Simulation summary

- Fe4Co8SiGe3 (space group Pm-3m): DFT (PBEsol) formation energy -0.25 eV per atom